Simulation summary

tetragonal Li2TaPO6 (P4/m), 2 GPa
functional: MACE-MPA-0+D3(BJ) (machine-learned potential)
lowest ω_opt(Γ) (< 0 if imaginary): -500.1 cm⁻¹